DFT results

crystal & symmetry & system & measured & method & remark & theoretical smallest direct gap [eV] \\
\hline
Y$_{3}$C$_{2}$Br & P-3m1 & (11-20)-oriented surface, 7.2 Å film & - & HSE06@PBE & - & 1.118 \\
monoclinic LaTaO4 & P21/c & - & - & DFT (PBEsol) & - & 3.579 \\
ordered Hf$_{0.5}$Zr$_{0.5}$Se$_{2}$ & R-3m & (11-20)-oriented surface, 9.9 Å film & - & r2SCAN meta-GGA & doubtful: the gap is so narrow that the bands may be crossed or inverted & 0.563 \\
Hf$_{2}$ZrS$_{6}$ & C2/m & 2D form, 2 layers & - & PBE0@PBE & - & 2.868 \\
Si$_{3}$GeSn$_{2}$ & P3m1 & (11-20)-oriented surface, 8.4 Å film, hydrogen-capped & - & DFT (PBE) & - & 1.129 \\
Mg$_{3}$SSe$_{2}$ & P3m1 & (11-20)-oriented surface, 4.2 Å film & - & DFT (PBE) & - & 3.233 \\
In$_{2}$Te$_{5}$ & Cmc2$_{1}$ & - & - & r2SCAN meta-GGA & - & 1.000 \\
In2SeS & R3m & sheet, 4 layers & - & PBE+D3(BJ) & - & 0.774 \\
ordered Mg$_{0.5}$Zn$_{0.5}$Se & P6$_{3}$mc & (10-10)-oriented surface, 7.1 Å film & - & DFT (PBEsol) & - & 1.579 \\
GeSnO4 & Cmmm & (010) surface, 10.0 Å film & - & HSE06@PBE & - & 2.272 \\
2H-AlP & - & (11-20)-oriented surface, 17.4 Å film & bulk AlP (zincblende, F-43m): smallest direct gap 3.62 eV (298 K) & HSE06@PBE & - & 2.561 \\
rutile-type MgH$_{2}$ & - & (001)-oriented surface, 13.5 Å film & - & DFT (PBEsol) & - & 3.848 \\